## H6 Hf1 Mn1 (No. 166)
HSE06 results
calculated band gap: 0.0 eV